Calculated properties

## Si2Cl6 adsorbed on fluorinated β-Ga2O3(010) with 2.9 terminal and 8.7 bridging F per nm², undissociated, 0.73 molecules/nm²
r2SCAN+rVV10 results
remark: the surface is metastable, as it has a lower form
slab deformation energy: 0.85 eV
energy cost of distorting the adsorbate from its free geometry to its adsorbed geometry: 1.51 eV
interaction energy between the deformed adsorbate and the deformed surface: -3.39 eV
adsorption energy contribution from nonlocal vdW correlation: -0.54 eV

## pristine iridium (111) substrate, C atom (in C2H6Al; bonded to 3 H and Al, and to Ir of the surface) of the adsorbed product of the step AlHMe2 → AlMe2* + H*, adsorbate coverage of 0.98 per nm²
r2SCAN ΔSCF on r2SCAN+rVV10 geometries results
remark: its lab check passed, but had no case like this; the product may have lower forms
C 1s BE (vs. E_F, one-point calibration to experiment): 283.59 eV

## Rh in place of one Mo atom 4.1 Å below the Si-terminated Mo3Si(110) surface
RPBE on rescaled rev-vdW-DF2 geometries results
remark: the same calculation in rev-vdW-DF2 missed its lab check on pure metals
E_f(Rh_Mo) with respect to solid Rh and Mo: 0.56 eV

## Nd-doped tetragonal (P42/nmc) ZrO2 with Nd on 6.25% of cation sites and compensating vacancies on 1.56% of O sites, epitaxially strained to the (001) plane of the polar phase at -2% biaxial strain, in its own lowest-energy orientation, single Zr30Nd2O63 SQS
PBEsol results
remark: the same calculation in r2SCAN+rVV10 missed its lab check
⟨ε^S⟩, static relative permittivity: 40.1
through-thickness static dielectric constant κ at constant strain, for a film with its fourfold axis along the normal: 24.9
lowest principal static dielectric constant at constant strain: 24.9
intermediate principal static dielectric constant at constant strain: 45.6
largest principal static relative permittivity ε^S: 49.7

## acetylacetone (enol) adsorbed on InP(100)-(2×2), ending in P dimers with one H each, coverage 0.72 per nm², intact
r2SCAN+rVV10 results
net atoms-in-molecules (Bader) charge on the adsorbate: -0.05 e
shift in the local vacuum level above the surface upon adsorption: -0.81 eV

## Si(001)–Si3N4 interface, Si atom (bonded to 1 H at 1.56 Å and 3 Si at 2.30 to 2.37 Å; bonded to the added H; 2.7 Å into the Si from the interface) at interstitial H (charge +1; 2.2 Å into the Si from the interface) in a stack
PBEsol ΔSCF on HSE06 geometries results
remark: atoms' shifts narrowly missed their lab check; one small model of the interface; the frozen core made Si's shifts 12% too large in test molecules
Si 2p binding energy shift with respect to the average in the interior of defect-free silicon: 0.57 eV
initial-state component of the Si 2p binding-energy shift, referenced to the average peak position inside the pristine silicon: 0.48 eV
Si 2p final-state shift, referenced to the mean peak position in the interior of the pristine Si: 0.09 eV

## amorphous indium gallium zinc oxide with an atomic ratio of In:Ga:Zn = 1:1:2, O atom (bonded to 1 In and 2 Ga; 2.63 Å from the defect) at interstitial H (charge -1; as H on metal; nearest metals Zn at 1.6 Å, In at 1.9 Å, Ga at 2.5 Å, Ga at 3.0 Å and Ga at 3.4 Å)
r2SCAN results
remark: not checked against measurements; a learned potential made the glass; usually not the lowest form at this charge; includes a lasting rearrangement of the glass; without the cell's charged background, about 0.2 eV higher per unit of positive charge; with the core hole its sign may differ
initial-state O 1s binding energy relative to the average for oxygen in the defect-free film: 0.41 eV
change in the atom's initial-state O 1s binding energy on introducing the defect: 0.15 eV

## reaction 7 Al(CH3CH(CH2)CH3)3(g) + ZrCl4(g) → ZrAl3(s) + 4 Al(CH3CH(CH2)CH3)2Cl(g) + 13 CH3C(CH2)CH3(g) + 13/2 H2(g)
rev-vdW-DF2 results
remark: this method missed its lab check, putting depositions too far uphill
electronic contribution to the reaction energy: 7.74 eV
ΔG_rxn (200 °C, each gas at 1 bar): -5.11 eV
ΔG_rxn (300 °C, each gas at 1 bar): -7.40 eV
ΔG_rxn (400 °C, each gas at 1 bar): -9.70 eV

## clean GaN(10-10) surface, ordered monolayer of the alcohol C10H5F17O (R-OH → RO* + H*, R = 1H,1H,2H,2H-perfluorodecyl, H* on a surface anion), coverage 3.04 molecules nm⁻², 1 per surface cell
BEEF-vdW on rev-vdW-DF2 geometries results
remark: this kind of calculation missed its lab check; such changes were mostly too negative
work function change upon coating (vacuum level shift, no band bending): 0.96 eV

## rhenium (Re) (P63/mmc), N bound to a monovacancy, N in 5-fold Re coordination
r2SCAN results
N Bader charge: -1.30 e
QTAIM atomic basin volume of N: 8.7 Å3

## molybdenum mononitride (MoN) (Pnma), Zn on the Mo site
r2SCAN results
Zn Bader charge: 1.16 e
local magnetic moment on Zn: 0 μ_B
V_rel: -0.9 Å3
shortest Zn-N interatomic distance: 2.15 angstrom
shortest Zn-Mo interatomic distance: 2.76 angstrom

## intermediate in the aqueous oxidation of the Si-H bond of SiH(GeH3)2-H (a cluster model of SiGe) by ClO⁻, 3 further explicit waters, etchant at 1 mol/L, multistep oxidation; at this point: adduct
B3LYP-D4/C-PCM results
Si–H(leaving group) distance: 1.490 angstrom
Si–O bond distance (new bond): 1.935 angstrom
new bond–leaving group bond angle: 90 °

## monoclinic (P21/c) Hf0.75Zr0.25O2 with Ca on 3.12% of the cation sites and compensating vacancies on 1.56% of the O sites, stress-free, one quasi-random Hf23Zr8CaO63 cell
r2SCAN+rVV10 results
remark: not checked against measurements
relative energy with respect to the ferroelectric Pca2_1 phase: -35.1 meV per formula unit

## gas-phase dissociative electron attachment e⁻ + Mg(NHMe)(NEtMe) → Mg(NHMe)⁻ + NEtMe
ωB97M-V//ωB97X-D3(BJ) results
remark: not checked against measurements
thermochemical onset at 0 K: 1.88 eV

## wurtzite ZnO(10-10) face after fluorination to 11.9 F atoms per nm², B atom (in B2H6; bonded to 3 H, and to O of the surface) of reacted B2H6 (rearranged), adsorbate coverage of 0.75 per nm²
PBEsol ΔSCF on r2SCAN+rVV10 geometries results
remark: not checked against measurements; the surface is metastable, as it has a lower form; other products may be lower
B 1s BE shift (reference: B attached to B and 4 H in B2H6 vapor): -0.35 eV

## bixbyite In2O3 (Ia-3), Ga on In's site next to Mo on In's site, charge +2, spin 1/2, on the In site with 6 O at a mean 2.19 Å and the In site with 6 O at a mean 2.19 Å, about C1 symmetry, nucleus: In with 6 O at 2.14 to 2.34 Å, 3.39 Å from the atom with the most spin
r2SCAN on HSE06 geometries results
remark: the isotropic part lacks core polarization
indium-115 isotropic HFC constant: 77.8 MHz
anisotropic ¹¹⁵In hyperfine interaction constant b (A∥ = a + 2b): 0.95 MHz

## the first intermediate in the aqueous cleavage of the Si-O bond of Si(OH)3-OSi(OH)2F (a cluster model of SiO2) by HF, 3 further explicit waters, etchant at 1 mol/L, associative path; at this point: adduct
B3LYP-D4/C-PCM results
Si–O(leaving group) distance: 1.755 angstrom
Si–F bond distance (new bond): 1.728 angstrom
new bond–leaving group bond angle: 178 °

## polar orthorhombic (Pca21) ZrO2 with Sr on 6.25% of the cation sites and Mo on 6.25% of the cation sites, stress-free, one quasi-random Zr28Sr2Mo2O64 cell, uniform polarization reversal through the tetragonal structure
r2SCAN+rVV10 results
V_TS per cation: 34.73 Å3
calculated band gap (at the transition state): 2.43 eV

## bare Al(111), reaction Co(C5H5)(CO)* → Co(C5H5)* + CO* (further dissociation; following CoCp(CO)2 → Co(C5H5)(CO)* + CO*; the grafted Co is bonded to three Al of the surface), 1.10 nm² cell
r2SCAN+rVV10 results
ZPE correction to the barrier: -0.03 eV
ZPE(final state) − ZPE(initial state): -0.03 eV

## aqueous cleavage of the Si-O bond of Si(OH)3-OPO(OH)2 (a cluster model of phosphosilicate glass) by OH⁻ with N(CH3)4⁺, 3 additional explicit water molecules, 1 M preassociated etchant, associative pathway
ωB97M-V/SMD//B3LYP-D4 results
remark: this method missed its lab check; the change with temperature is unreliable
ΔG‡(80 °C, largest rise from reactants or any earlier minimum): 51.6 kJ mol⁻¹
lg(k/s⁻¹) per bond from Eyring theory at 80 °C and c(preassociated etchant) = 1 mol/L: 5.2

## third transition state of the wet etch of SiGe by aqueous F⁻, for cleavage of the Si-Ge bond of the cluster Si(OH)3-Ge(GeH3)3, 3 further explicit waters, etchant at 1 mol/L, associative path; at this point: H transfer
B3LYP-D4/C-PCM results
Si–Ge(leaving group) distance: 4.023 angstrom
absolute value of the imaginary frequency: 1306 cm-1

## amorphous indium gallium zinc oxide with an atomic ratio of In:Ga:Zn = 1:2:1, O atom (bonded to 2 Ga and 2 Zn at 1.85 to 2.17 Å), pristine structure from quench run 8
r2SCAN results
remark: such values missed their lab check; a learned potential made the glass
¹⁷O quadrupole coupling constant (C_Q): -2.02 MHz
η_Q: 0.33

## bare Si(100), with buckled dimers (p(2×2)), C atom (in C4H12NSi; bonded to 3 H and C; one of 2 alike) of reacted SiH2(NEt2)2 (split into C4H12NSi (on Si) and C4H10N (on Si)), coverage 0.42 per nm²
HSE06 ΔSCF on r2SCAN+rVV10 geometries results
remark: its lab check passed, but had no case like this; other products may be lower
C 1s BE (vs. E_vac of the adsorbate-free surface, one-point calibration to experiment): 290.21 eV

## amorphous gallium zinc oxide with an atomic Ga:Zn ratio of 1:2, O atom (bonded to 1 Ga and 2 Zn; 3.34 Å from the defect) at an O vacancy with one H 4.0 Å away (charge -1; as H on metal; the missing O was bonded to 1 Ga and 2 Zn; the metals nearest to the vacant site are Zn at 1.4 Å, Zn at 1.7 Å, Ga at 2.1 Å, Ga at 3.1 Å and Zn at 3.2 Å)
r2SCAN results
remark: such values missed their lab check; a learned potential made the glass; metals trap two of the electrons, and in HSE06 such forms are almost never as stable as charge +1
¹⁷O quadrupole coupling constant (C_Q): 4.70 MHz
η_Q: 0.44

## amorphous indium gallium zinc oxide with an atomic ratio of In:Ga:Zn = 2:1:3, O atom (bonded to 1 In and 3 Zn; 2.76 Å from the defect) at an O vacancy holding one H (charge +1; as H on metal; the missing O was bonded to 3 In and 1 Zn; nearest metals In at 2.0 Å, In at 2.1 Å, Zn at 2.5 Å, In at 2.6 Å and Zn at 3.2 Å)
r2SCAN results
remark: not checked against measurements; a learned potential made the glass; without the cell's charged background, about 0.2 eV higher per unit of positive charge; with the core hole its sign may differ
initial-state O 1s binding energy relative to the average for oxygen in the defect-free film: 0.23 eV
change in the atom's initial-state O 1s binding energy on introducing the defect: 0.09 eV

## reaction Al(CH3CH(CH2)CH3)(dmap)* → Al(CH3CH(CH2)CH3)* + dmap* on Al/Cu-terminated θ-CuAl2(101), dmap: 1-dimethylamino-2-propoxide
harmonic transition-state theory on r2SCAN+rVV10//rev-vdW-DF2 results
remark: the same calculation in rev-vdW-DF2 missed its lab check on barriers
log10 of the rate constant of the forward reaction in s⁻¹ at 200 °C: -1.3
log10 of the rate constant of the forward reaction in s⁻¹ at 300 °C: 1.3
log10 of the rate constant of the forward reaction in s⁻¹ at 400 °C: 3.2
log10 k_b (s⁻¹ per site, unit coverages) at 300 °C: 5.5

## (0001)-oriented β-Si3N4 with 6.0 NH2 and 6.0 NH surface species per nm², band of the C-N stretch of N bonded to C and Mo (mixed with the rock of CH3 bonded to C; skeletal bend at C bonded to three C and N; the lower in wavenumber of 2 such; one mode per cell) at the reacting site after the step N-H* + Mo(NtBu)2(NMe2)2 → N-Mo(NtBu)2(NMe2)* + HNMe2, simulation cell of 1.5 nm²
PBEsol results
remark: the product may have lower forms
average length of the bonds undergoing the stretching vibration: 1.449 angstrom

## rutile titania (P42/mnm), Pt on the Ti site, total magnetic moment 1 μB for q = +1 and 0 μB for q = 0
r2SCAN results
remark: depends on the cell's size; the host also self-traps holes; such barriers missed their lab check, and real ones can be far lower
ΔE_b for hole capture, q = 0 (classical, from potential energy curves along the configuration coordinate): 0.05 eV

## the gas-phase dissociative electron attachment e⁻ + LaH(iPr)2 → La(iPr)2⁻ + H
CCSD(T)//ωB97X-D3(BJ) results
remark: not checked against measurements; spin-contaminated
thermochemical onset at 0 K: 2.29 eV

## α-aluminium oxide, Ca on the Al site adjacent to Ge on the Al site, charge +2, spin 1, about C1 symmetry, nucleus: Al with 6 O at 1.80 to 2.19 Å, 2.19 Å from the atom with the most spin
DD-PBE0 on HSE06 geometries results
quadrupole coupling constant C_Q(²⁷Al): -6.79 MHz
Voronoi spin population of the atom: -0.008 electrons

## amorphous indium zinc oxide with an atomic In:Zn ratio of 5:1, O atom (neighbours In at 2.08 Å (which has 5 O), In at 2.12 Å (5 O), In at 2.15 Å (6 O); 3.88 Å from the defect) at an O vacancy (charge 0; the missing O was bonded to 3 In; nearest metals In at 1.6 Å, In at 1.7 Å, In at 2.0 Å and In at 3.8 Å)
r2SCAN with half a core hole results
remark: such values missed their lab check; a learned potential made the glass
O K-edge absorption onset shift relative to the same atom without the defect: -0.34 eV
O K-edge absorption centroid shift relative to the same atom without the defect: 0.38 eV

## amorphous indium gallium oxide with an atomic In:Ga ratio of 1:2, O atom (bonded to 2 In and 1 Ga; 2.60 Å from the defect) at an O vacancy (charge +2; the missing O was bonded to 2 In and 1 Ga; nearest metals Ga at 2.0 Å, In at 2.1 Å, In at 2.5 Å, In at 3.0 Å and In at 3.2 Å)
HSE06 on r2SCAN geometries results
remark: such values missed their lab check; a learned potential made the glass
¹⁷O quadrupole coupling constant (C_Q): 4.70 MHz